compound & symmetry & system & functional & remark & result & measured \\
\hline
TiCr2 & Fd-3m & +0.5% uniaxial strain along [111] & LDA & - & density of states within about 0.2 eV of the Fermi level 0.548 states/eV per atom; energy relative to the unstrained cell 0.121 meV/atom; uniaxial stress, positive in tension 1.052 GPa & - \\
PdRh$_2$ & P$\bar{3}$m1 & - & SCAN & - & density of states within about 0.2 eV of the Fermi level 1.550 states/eV per atom; mean Fermi velocity 3.705 10⁵ m/s & - \\
Pd$_3$NiSi$_2$ & P$\bar{4}$m2 & - & SCAN+rVV10 & doubtful & density of states within about 0.2 eV of the Fermi level 0.518 states/eV per atom & - \\
L12 MnNi$_3$ & Pm$\bar{3}$m & uniaxial strain ∥ [001]: +1% & PBEsol & - & density of states within about 0.2 eV of the Fermi level 1.134 states/eV per atom; mean Fermi velocity 2.393 10⁵ m/s; spin polarisation near the Fermi level 13.82 %; largest spin moment on one atom 3.057 μB; energy relative to the unstrained cell 0.587 meV/atom; uniaxial stress, positive in tension 1.803 GPa & unstrained MnNi3 (Pm-3m): ordered moment = 3.2 μB (for Mn, ordered alloy) \\
Zr3Mg & Pmmm & on the lattice of Zr3Zn & PBEsol & - & density of states within about 0.2 eV of the Fermi level 0.939 states/eV per atom; Drude plasma energy (mean over directions) 4.301 eV; resistivity times mean free path, ρλ (mean over directions) 11.30 10⁻¹⁶ Ω m² & - \\
Mg2RuGa3 & R-3m & - & HSE12 & - & density of states within about 0.2 eV of the Fermi level 0.255 states/eV per atom & - \\
Sc$_3$CoAl$_3$Ge$_2$ & P$\bar{6}$2m & +1.5% (10$\bar{1}$0) biaxial strain & HSE06 & - & density of states within about 0.2 eV of the Fermi level 0.210 states/eV per atom; energy relative to the unstrained cell 5.607 meV/atom; mean in-plane stress, positive in tension 3.451 GPa & - \\
IrCu2Ga & P4/mmm & - & HSE06 & - & density of states within about 0.2 eV of the Fermi level 0.184 states/eV per atom; mean Fermi velocity 8.958 10⁵ m/s; shear modulus (Hill average) 79.68 GPa; Young's modulus (Hill average) 209.3 GPa; elastic constant C11 265.2 GPa; elastic constant C12 184.1 GPa & - \\
L12 Ni$_3$Si & - & uniaxial strain ∥ [110]: -1% & r2SCAN & - & density of states within about 0.2 eV of the Fermi level 0.542 states/eV per atom; mean Fermi velocity 1.590 10⁵ m/s; energy relative to the unstrained cell 1.065 meV/atom; uniaxial stress, positive in tension -3.408 GPa & - \\
Rh$_2$NiZn$_4$ & I4/mmm & - & optB86b-vdW & - & density of states within about 0.2 eV of the Fermi level 0.195 states/eV per atom & - \\
CaNi$_3$Al$_2$ & P6/mmm & under an applied pressure of 4 GPa & PBEsol & doubtful & density of states within about 0.2 eV of the Fermi level 0.386 states/eV per atom & - \\
Rh$_2$PtNiAl$_4$ & R$\bar{3}$m & +1.5% shear deformation between [1$\bar{1}$00] and [0001] & r2SCAN & - & density of states within about 0.2 eV of the Fermi level 0.548 states/eV per atom; energy relative to the unstrained cell 0.093 meV/atom; shear stress 0.148 GPa & - \\
AlB & R$\bar{3}$m & - & WC & - & density of states within about 0.2 eV of the Fermi level 0.194 states/eV per atom; mean Fermi velocity 12.98 10⁵ m/s & - \\
SrIn$_4$ & I4/mmm & - & optB88-vdW & - & density of states within about 0.2 eV of the Fermi level 0.291 states/eV per atom & - \\
La$_2$AlSi$_2$ & Immm & lattice fixed to that of Y$_2$AlSi$_2$ & r2SCAN & - & density of states within about 0.2 eV of the Fermi level 0.765 states/eV per atom & - \\
ScZrGa$_4$ & F$\bar{4}$3m & - & HSE06 & - & density of states within about 0.2 eV of the Fermi level 0.320 states/eV per atom; shear modulus (Hill average) 78.95 GPa; Young's modulus (Hill average) 190.1 GPa; elastic constant C11 223.6 GPa; elastic constant C12 48.68 GPa; elastic constant C44 73.73 GPa & - \\
ScAu2Cd & Fm-3m & on the lattice of CeAu2Cd & WC & - & density of states within about 0.2 eV of the Fermi level 0.621 states/eV per atom; mean Fermi velocity 6.255 10⁵ m/s & - \\
CuAu-type NbIr & - & -0.8% (110) biaxial strain & HSE06 & - & density of states within about 0.2 eV of the Fermi level 0.658 states/eV per atom; mean Fermi velocity 7.327 10⁵ m/s; energy relative to the unstrained cell 2.829 meV/atom; mean in-plane stress, positive in tension -3.623 GPa & - \\
TiPtS$_2$Se$_2$ & P$\bar{3}$m1 & under an applied pressure of 1.5 GPa & rVV10 & - & density of states within about 0.2 eV of the Fermi level 0.231 states/eV per atom & - \\
MgRuGe$_2$O$_6$ & C2/m & lattice fixed to that of MgRuPb$_2$O$_6$ & HSE06 & - & density of states within about 0.2 eV of the Fermi level 0.142 states/eV per atom; spin polarisation near the Fermi level -4.38 %; largest spin moment on one atom 1.054 μB & - \\
V$_3$In & Pm$\bar{3}$n & - & HSE06 & - & density of states within about 0.2 eV of the Fermi level 1.271 states/eV per atom & - \\
SnSi$_4$C$_2$Ge$_3$ & Imm2 & - & GFN1-xTB (tight binding) & - & density of states within about 0.2 eV of the Fermi level 0.234 states/eV per atom & - \\
Ti$_2$Zn$_2$Sn & Cmmm & - & r2SCAN & - & density of states within about 0.2 eV of the Fermi level 0.663 states/eV per atom; Drude plasma energy (mean over directions) 2.847 eV; resistivity times mean free path, ρλ (mean over directions) 17.58 10⁻¹⁶ Ω m² & - \\
MgNi3B & Pm-3m & - & LDA & - & density of states within about 0.2 eV of the Fermi level 0.728 states/eV per atom & - \\